Computed values

crystal & symmetry & case & theory & bond distance r_Si–C (bond with the largest elongation, ε$_{biaxial}$ = 22%) [Å] & bond distance r_Si–C (bond with the largest elongation, ε$_{biaxial}$ = 24%) [Å] & bond distance r_Si–C (bond with the largest elongation, ε$_{biaxial}$ = 26%) [Å] & bond distance r_Si–C (bond with the largest elongation, ε$_{biaxial}$ = 28%) [Å] & bond distance r_Si–C (bond with the largest elongation, ε$_{biaxial}$ = 30%) [Å] & bond distance r_Si–C (bond with the largest elongation, ε$_{biaxial}$ = 32%) [Å] \\
\hline
silicon carbide (SiC) & F$\bar{4}$3m & (100) biaxial tension, equal in-plane strains, zero out-of-plane normal stress & r²SCAN & 2.088 & 2.108 & 2.129 & 2.147 & 2.165 & 2.141 \\